HfZrO4 in Pc, S on O's site, on the O site with 2 Hf + 1 Zr neighbours at a mean 2.11 Å, net spin 0 μB at charge +4 and 1 μB at charge +3, in a metastable form at charge +4 | HSE06 hybrid DFT (remark: it has rearranged away from the named sites; one charge is never the lowest (negative U); such values missed their lab check) | lattice relaxation energy in charge state +4, starting from the relaxed structure of charge state +3: 2.18 eV | electron–phonon coupling strength (Huang–Rhys factor) in charge state +4, from the geometry of charge state +3: 44 | effective phonon energy ħΩ in charge state +4, along the +4/+3 configuration coordinate: 47 meV | lattice relaxation energy in charge state +3, starting from the relaxed structure of charge state +4: 1.79 eV | electron–phonon coupling strength (Huang–Rhys factor) in charge state +3, from the geometry of charge state +4: 53 | effective phonon energy ħΩ in charge state +3, along the +4/+3 configuration coordinate: 30 meV
monoclinic HfO2, H interstitial neighboring W incorporated on the Hf sublattice, net spin 2 μB at charge +1 and 1 μB at charge 0, in a metastable form at charge +1 | DD-r2SCAN (remark: such values missed their lab check) | lattice relaxation energy in charge state +1, starting from the relaxed structure of charge state 0: 3.11 eV | lattice relaxation energy in charge state 0, starting from the relaxed structure of charge state +1: 2.44 eV
diamond cubic Si in Fd-3m, As on Si's site next to Te on Si's site, net spin 1 μB at charge +2 and 0 μB at charge +1 | r2SCAN meta-GGA (remark: it has rearranged away from the named sites; the pair isn't bound at some charges; one charge would lose its carrier to a band; from an extrapolated curve; such values missed their lab check) | lattice relaxation energy in charge state +2, starting from the relaxed structure of charge state +1: 0.38 eV
α-quartz SiO2 in P3221, Sn incorporated on the Si sublattice neighboring Ge incorporated on the Si sublattice, net spin 1 μB at charge -1 and 0 μB at charge -2 | HSE06 hybrid DFT (remark: the same atoms are lower as another defect; such values missed their lab check) | lattice relaxation energy in charge state -1, starting from the relaxed structure of charge state -2: 1.49 eV | electron–phonon coupling strength (Huang–Rhys factor) in charge state -1, from the geometry of charge state -2: 44 | effective phonon energy ħΩ in charge state -1, along the -1/-2 configuration coordinate: 28 meV | lattice relaxation energy in charge state -2, starting from the relaxed structure of charge state -1: 1.46 eV | electron–phonon coupling strength (Huang–Rhys factor) in charge state -2, from the geometry of charge state -1: 42 | effective phonon energy ħΩ in charge state -2, along the -1/-2 configuration coordinate: 29 meV
4H-SiC in P63mc, C interstitial neighboring Mg incorporated on the Si sublattice, on the quasi-cubic site of Si, net spin 1 μB at charge +1 and 0 μB at charge 0, in a metastable form at charge 0 | HSE06 hybrid DFT (remark: it has rearranged away from the named sites; such values missed their lab check) | lattice relaxation energy in charge state +1, starting from the relaxed structure of charge state 0: 0.75 eV | electron–phonon coupling strength (Huang–Rhys factor) in charge state +1, from the geometry of charge state 0: 14 | effective phonon energy ħΩ in charge state +1, along the +1/0 configuration coordinate: 50 meV | lattice relaxation energy in charge state 0, starting from the relaxed structure of charge state +1: 0.65 eV | electron–phonon coupling strength (Huang–Rhys factor) in charge state 0, from the geometry of charge state +1: 12 | effective phonon energy ħΩ in charge state 0, along the +1/0 configuration coordinate: 50 meV